Calculated properties

compound; symmetry; system; functional; remark; result; measured
Y2ScInN4; Pmm2; Ti substituting for In, 1 in 4; r2SCAN; doubtful; "total magnetic moment per cell 0.320 μB; maximum site-projected spin moment 0.110 μB"; -
Tl2CN2; #2; neutral thallium vacancy (V_Tl) (site 2 of 3), 30-atom supercell, referenced to the pure elements; HSE06; doubtful: it includes the strain energy of another functional's geometry; formation energy 1.66 eV; -
LaRhPdSbAs(100) slab; #129; 17.9 Å thick film; r²SCAN+SOC; doubtful: it includes the strain energy of another functional's geometry; surface energy σ 1.07 J m-2; -
orthorhombic TlO4Cl; Pnma; (001) surface, 3.7 Å film; HSEsol+SOC; doubtful: it includes the strain energy of another functional's geometry; surface energy σ 0.10 J m-2; -
La2RhPt3Si4; #21; substitutional calcium impurity at the lanthanum site (Ca_La), 1-in-6 replacement; HSE06; -; DOS near E_F (about ±0.4 eV) 0.372 states/eV per atom; -
InGa3P2Sb2; #5; -; PBEsol; -; calculated energy gap 0.47 eV; -
6H-SiC; P63mc; -; HSE06; -; "calculated largest gap near E_F 3.004 eV; calculated energy of the lowest unoccupied state relative to the highest occupied state 3.004 eV"; band gap = 2.86 eV (6H, 300 K)
Sc2Rh5CuB2; #127; neutral antisite scandium on the rhodium sublattice (Sc_Rh) (4-fold site), 40-atom supercell, referenced to the pure elements; PBEsol; -; formation energy 1.70 eV; -
TiW3O8; #3; -; CHGNet 0.3.0 (machine-learned potential); doubtful: it relaxed to a cell whose proportions differ from the given one's by over 8%; maximum zone-centre vibrational frequency of the computational cell 595.7 cm⁻¹; -
CsFeI4; #14; substitutional tellurium impurity at the iodine site (Te_I) (site 4 of 4), 1-in-16 replacement; r2SCAN; not the ground state; "cell length a 7.500 Å; cell length b 18.70 Å; lattice constant c 8.344 Å; mean dopant–nearest-neighbour distance 2.505 Å; ΔV/V (per-atom volumes) 0.270 %"; -
Cd3HgTe4; I-42m; Se substituting for Te, 1 in 16; MACE-MPA-0 (machine-learned potential); -; substitution energy -0.16 eV; -
Fe2RhAu; -; (100) film, ~8 Å thick ({110} of the parent tetragonal lattice), outermost Au replaced by Ag; vdW-DF-C09; -; magnetic moment per atom 1.68 μB per atom; -